{"compound": "Ba-doped anatase TiO2 with 1 Ba substituting for Ti and 1 oxygen vacancy per 16 formula units", "system": "most favorable arrangement found, cell and ions relaxed, space group Pm, axes referred to ideal anatase, a ≤ b", "method": "LDA", "remark": "the same calculation in PBEsol on the r2SCAN+rVV10 structure missed its lab check; the anatase cell is partly reconstructed", "optical permittivity along a": 6.61, "optical permittivity along b": 6.32, "optical permittivity along c": 5.96}
{"compound": "the reaction SiCl2I* → SiCl2* + I* on Si-terminated NbSi2(10-12)", "method": "rev-vdW-DF2", "remark": "this method missed its lab check", "activation barrier from the adsorbed reactant [eV]": 0.08}
{"compound": "the gas-phase dissociation Pd(OAc) → Pd + OAc", "method": "PBE0-D3(BJ)//ωB97X-D3(BJ)", "remark": "not checked against measurements", "bond dissociation energy at 0 K [eV]": 2.80}
{"compound": "rutile TiO2 with 2 Ti replaced by Bi and 1 oxygen vacancy in a supercell of 12 formula units", "system": "min-energy config. found, stress = 0, SG Pm", "method": "r2SCAN+rVV10", "remark": "not checked against measurements; the rutile cell is partly reconstructed; the rutile cell can't hold a distortion that may lower it; its symmetry isn't settled", "mean bond length of Bi [Å]": 2.256, "shortest bond of Bi [Å]": 2.177, "effective coordination number of Bi": 4.8, "largest displacement of Bi from its ideal site [Å]": 0.52, "mean bond length of Ti [Å]": 1.918, "shortest bond of Ti [Å]": 1.727}
{"compound": "the reaction CNH2* → NH2* + C* on Mo(321)", "method": "harmonic transition-state theory on rev-vdW-DF2", "remark": "this method missed its lab check on barriers", "log10 of the forward rate constant in s⁻¹ (200 °C)": 4.9, "log10 of the forward rate constant in s⁻¹ (300 °C)": 6.4, "log10 of the forward rate constant in s⁻¹ (400 °C)": 7.5, "log10 of the backward rate constant in s⁻¹ (300 °C, per site at unit coverages)": -3.8}
{"compound": "gas-phase reaction Se(NiPr2)2 → SeH(NiPr2) + iPrN=CMe2", "method": "transition-state theory on r2SCAN-D4//PBE0-D3(BJ)", "remark": "not checked against measurements", "log10 of the high-pressure rate constant in s⁻¹ (200 °C)": -0.8, "log10 of the high-pressure rate constant in s⁻¹ (300 °C)": 1.7, "log10 of the high-pressure rate constant in s⁻¹ (400 °C)": 3.4}
{"compound": "non-crystalline InGaZnO4 formed by cooling at 3 kelvin per picosecond", "system": "Zn atom (bonded to 4 O at 1.87 to 2.13 Å), quenched, defect-free, sample ID 2", "method": "LAK on r2SCAN geometries", "remark": "such values missed their lab check; a learned potential made the glass", "quadrupole coupling C_Q of ⁶⁷Zn [MHz]": 28.1}
{"compound": "TiN (100), bare", "system": "reaction MoO2Cl2 → MoO2Cl* + Cl* at a full inhibitor layer of bis(dimethylamino)dimethylsilane (bound by SiMe2(NMe2)2 → SiC4H12N* + C2H6N*; 1.1 per nm²), 1.78 nm² periodic slab model", "method": "rev-vdW-DF2//r2SCAN+rVV10", "remark": "not checked against measurements", "reaction energy (from the separated reactants to the adsorbed products) [eV]": -3.36}
{"compound": "the reaction Al(CH3CH(CH2)CH3)F2* → AlF2* + CH3CH(CH2)CH3* on Al/Co-terminated CoAl(110)", "method": "harmonic transition-state theory on RPBE//rev-vdW-DF2", "remark": "an earlier saddle may be higher; no saddle was found on the path", "log10 of the forward rate constant in s⁻¹ (200 °C)": 9.3, "log10 of the forward rate constant in s⁻¹ (300 °C)": 10.1, "log10 of the forward rate constant in s⁻¹ (400 °C)": 10.6, "log10 of the backward rate constant in s⁻¹ (300 °C, per site at unit coverages)": 8.0, "log10 of the reaction probability per collision from the gas (300 °C)": -2.1}
{"compound": "the reaction SiCl2* → SiCl* + Cl* on Si-terminated IrSi(011) (axes b < a < c)", "method": "RPBE//rev-vdW-DF2", "remark": "not checked against measurements", "reaction energy (each species adsorbed separately) [eV]": -0.24}
{"compound": "reaction SiF2I* → SiFI* + F* on Si-terminated ZrSi2(021) (axes c < a < b)", "method": "r2SCAN+rVV10//rev-vdW-DF2", "remark": "the same calculation in rev-vdW-DF2 missed its lab check", "activation barrier from the adsorbed reactant [eV]": 1.11}
{"compound": "Si-Si bond-breaking attack of OH⁻(aq) on the SiH2(OH)-SiH3 cluster model of silicon", "system": "3 additional explicit water molecules, 1 M etchant, associative mechanism", "method": "PBE0-D3(BJ)/SMD//B3LYP-D4", "remark": "this method missed its lab check", "Gibbs energy of the product complex relative to the separated reactants (25 °C) [kJ/mol]": -93.9}
{"compound": "a-Al2O3 with an OH site density of 7.2 sites/nm²", "system": "reaction [C2H3O2]* + MoF6 → F* + [C2H3O2]MoF5* at a full inhibitor layer of acetic acid (bound by AcOH + OH* → C2H3O2* + H2O; 5.4 per nm²), in-plane cell area 1.11 nm², pressure of the gas 10 Pa", "method": "transition-state theory on HSE06-D3(BJ)//r2SCAN+rVV10", "remark": "not checked against measurements; from a constrained structure, not a true saddle; one patch of a glass that a learned potential made; the constraint may raise the top; the reference layer relaxed to a lower form; the slab has a lower form; with estimated vibrations", "log10 of the rate constant of the reaction from the adsorbed state in s⁻¹ (400 °C)": -6.6}
{"compound": "barium-doped ZrO2 in the polar Pca2_1 phase, Ba on 3.12% of cation sites with compensating V_O on 1.56% of O sites", "system": "(111) layer strained biaxially by +3%, random alloy modelled by a single Zr31BaO63 SQS, no domain walls, long axis as 1 and polarization direction as 3, fluorite taken as the nonpolar reference", "method": "LDA", "remark": "not checked against measurements", "piezoelectric constant e33 [C/m²]": -1.67, "piezoelectric constant e31 [C/m²]": -1.90, "piezoelectric constant e32 [C/m²]": -2.25, "piezoelectric constant e15 [C/m²]": -0.35, "piezoelectric constant e24 [C/m²]": 0.78}
{"compound": "Ge", "space_group": "Fd-3m", "system": "intrinsic stacking fault on (111), under 2% tensile biaxial strain in the plane", "method": "HSE06 on r2SCAN geometries", "remark": "not checked against measurements; the cell has little or no gap", "fault energy [mJ/m²]": 87.3}
{"compound": "(-111) facet of monoclinic HfO2 hydroxylated to 2.3 terminal and 2.3 bridging OH sites per nm²", "system": "band of the C-N stretch of NH bonded to C and Hf (mixed with the bend of CH bonded to two C; one mode per cell) at the reacting site after the step OH* + aniline → NHPh* + H2O, slab model with a cell area of 1.3 nm²", "method": "rev-vdW-DF2", "remark": "not checked against measurements; the product may have lower forms", "infrared intensity (per cell, field normal to the surface) [km/mol]": 29}
{"compound": "anatase TiO2", "space_group": "I41/amd", "system": "Al on Ti's site next to a vacancy of O, in its lowest form at each charge", "method": "DD-r2SCAN", "remark": "not checked against measurements", "relaxation volume (charge +1, Fermi level at the valence band top) [Å³]": 3.6, "relaxation volume (charge +1, Fermi level at the conduction band bottom) [Å³]": 3.3, "slope of the formation energy with tensile biaxial strain in the (001) plane (charge +1, Fermi level at the valence band top) [meV/%]": 12, "slope of the formation energy with tensile strain under uniaxial stress along [100] (charge +1, Fermi level at the valence band top, minimum over orientations) [meV/%]": -66, "slope of the formation energy with tensile strain under uniaxial stress along [100] (charge +1, Fermi level at the valence band top, maximum over orientations) [meV/%]": 76}
{"compound": "the gas-phase reaction Sr(dmae)2 → Sr(dmae) + dmae", "system": "dmae: 2-dimethylaminoethoxo", "method": "a collision-limit estimate on CCSD(T)//PBE0-D3(BJ)", "remark": "not checked against measurements", "log10 of an upper bound on the high-pressure rate constant in s⁻¹ (200 °C)": -28.9, "log10 of an upper bound on the high-pressure rate constant in s⁻¹ (300 °C)": -20.2, "log10 of an upper bound on the high-pressure rate constant in s⁻¹ (400 °C)": -14.1}
{"compound": "loss of the CH3NC(CH2)NCH3 ligand from Ni(CH3NC(CH2)NCH3)* to give Ni* + CH3NC(CH2)NCH3* on the Si termination of NiSi2(111)", "method": "RPBE//rev-vdW-DF2", "activation barrier from the adsorbed reactant [eV]": 0.87}
{"compound": "wurtzite AlN with Sc on 25% of the cation sites, with the dopants confined to every second basal plane", "system": "stress-free, Al36Sc12N48 cell, uniform polarization reversal through the layered hexagonal structure", "method": "LDA", "spontaneous polarization (half the charge switched along c) [μC/cm²]": 119.6}
{"compound": "Lu2Pt", "space_group": "Pnma", "system": "r2SCAN structure, axes b < a < c", "method": "r2SCAN with spin–orbit coupling", "ballistic conductance per area (across the (111) plane) [×10¹⁵ S/m²]": 0.321}
{"compound": "Si(110), with one F on each top Si atom", "system": "etch step (*Si)(*SiF)SiF2 + H(g) → (*Si)SiHF2 + *SiF• (H• breaking the Si-Si chain bond; once the site has reacted with 1 F2), 1.25 nm² cell", "method": "rev-vdW-DF2//r2SCAN+rVV10", "remark": "not checked against measurements", "reaction energy (from the separated reactants to the product) [eV]": -1.35}
{"compound": "*SiCl2N(C(CH3)(NCH3))(CH3) → *SiClN(C(CH3)(NCH3))(CH3) + *Cl on RuSi(110) (CsCl type, Ru/Si-term.)", "method": "harmonic transition-state theory on RPBE//rev-vdW-DF2", "log10 of the forward rate constant in s⁻¹ (200 °C)": -0.3, "log10 of the forward rate constant in s⁻¹ (300 °C)": 1.8, "log10 of the forward rate constant in s⁻¹ (400 °C)": 3.3, "log10 of the backward rate constant in s⁻¹ (300 °C, per site at unit coverages)": 3.1}
{"compound": "gaseous tetrakis(tert-butoxo)hafnium (Hf(OtBu)4)", "system": "O atom (bonded to C and Hf; one of 4 alike), isolated molecule", "method": "r2SCAN ΔSCF on r2SCAN+rVV10 geometries", "remark": "its lab check passed, but lacked some of these elements", "core-level O 1s binding energy (from the vacuum level, calibrated to one measured line) [eV]": 536.22, "core-level O 1s binding-energy shift (relative to O bonded to 2 H in gaseous H2O) [eV]": -3.68, "initial-state part of the O 1s shift (relative to O bonded to 2 H in gaseous H2O) [eV]": -0.95, "final-state (screening) part of the O 1s shift (relative to O bonded to 2 H in gaseous H2O) [eV]": -2.73}
{"compound": "Hf single atom on suspended monolayer h-BN with a single V_N defect", "system": "transition-state structure for through-plane migration across the sheet", "method": "r2SCAN+rVV10", "remark": "the highest hop lies on one face, not in the crossing", "deformation energy of the sheet [eV]": 8.20}
{"compound": "interstitial N2 in a-InGaZnO with In:Ga:Zn = 1:4:1", "system": "vs. gas-phase N2, Fermi level set to the CB edge, site by a void, relaxed structure for q = 0: N2 molecule, zero metal coordination on each N", "method": "HISS", "remark": "a learned potential made the glass; not checked against measurements; without dispersion; one site in one model", "formation energy (charge 0) [eV]": 0.90}
{"compound": "substitutional As on the N site at the 180° domain wall lying in the (10-10) plane of wurtzite AlN", "system": "IDB* zigzag inversion boundary, net charge 0 on the defect, defect density on the wall 1 per 185 Å²", "method": "r2SCAN+rVV10", "remark": "not checked against measurements; a deeper place may be missing", "binding energy to the wall (positive if they attract) [eV]": 0.051}
{"compound": "B2Ti", "space_group": "P6/mmm, #191", "system": "vacancy-mediated migration of cobalt, replacing titanium, with a titanium-site vacancy as its partner", "method": "r2SCAN", "Bader charge of Co (in the lowest state) [e]": 0.68, "magnetic moment of Co (in the lowest state) [μB]": 1.83, "relaxation volume (in the lowest state) [Å³]": -3.3, "shortest Co-B distance (in the lowest state) [Å]": 2.33, "shortest Co-Ti distance (in the lowest state) [Å]": 2.98}
{"compound": "fluorinated (-111)-oriented slab of monoclinic ZrO2 with 18.0 × 10¹⁴ fluorine atoms per cm²", "system": "reaction Zr* + 4 F* + 2 SiCl4(g) → Zr vacancy + ZrF2Cl2(g) + 2 SiFCl3(g) at a top Zr atom (originally bonded to already come out onto the surface, 6.4 Å from its site, and has 6 F), 1.33 nm² cell of a rebuilt version of the surface", "method": "r2SCAN+rVV10", "remark": "this method missed its lab check on which materials etch; the surface has many rebuilt forms, and lower ones may exist; the surface is metastable, as it has a lower form", "overall reaction energy per atom removed [eV]": 1.84}
{"compound": "the gas-phase dissociation InMe2(OiPr) → InMe2 + OiPr", "method": "B2GP-PLYP-D3(BJ)//ωB97X-D3(BJ)", "remark": "not checked against measurements", "bond dissociation energy at 0 K [eV]": 3.51}
{"compound": "gas-phase dissociation In(MeCp)Me2 → In(MeCp)Me + CH3", "method": "r2SCAN-D4//ωB97X-D3(BJ)", "remark": "not checked against measurements", "bond dissociation energy at 0 K [eV]": 2.22}
{"compound": "polar orthorhombic (Pca21) HfO2 with Bi on 12.5% of the cation sites and compensating vacancies on 3.12% of the O sites", "system": "stress-free, one quasi-random Hf28Bi4O62 cell", "method": "r2SCAN", "remark": "not checked against measurements", "lattice constant a [Å]": 5.338, "lattice constant b [Å]": 5.086, "lattice constant c [Å]": 5.118}